{"formula": "Si: silicon with 1 C, 1 O and 2 Si added, structure af7629", "xc": "r2SCAN meta-GGA", "E − E_initial [eV]": -1.28}